Calculated properties

| crystal | case | theory | remark | result |
|---|---|---|---|---|
| aminated (001) surface of monoclinic HfO$_2$ with bridging NH$_2$ and OH densities of 3.8 and 3.8 nm⁻², respectively | reaction O-H* + MoOCl4 → O-MoOCl3* + HCl, 1.06 nm² cell | rev-vdW-DF2//r²SCAN+rVV10 | not checked against measurements; the slab has a lower form | ΔE$_r$ for non-interacting reactants going to non-interacting products -0.14 eV |
| pristine (100) surface of TiN | reaction [C6H6N]* + Mo(MeCp)(CO)2(NO) → [C6H6N]Mo(MeCp)(CO)(NO)* + CO (Mo(MeCp)(CO)2(NO) = dicarbonyl(methylcyclopentadienyl)(nitrosyl)molybdenum) at a full inhibitor layer of aniline (bound by aniline → C6H6N* + ½ H2; 4.5 per nm²), 1.78 nm² cell | rev-vdW-DF2//r²SCAN+rVV10 | not checked against measurements; from a constrained structure, not a true saddle | transition-state energy referenced to the reactants at infinite separation 4.11 eV |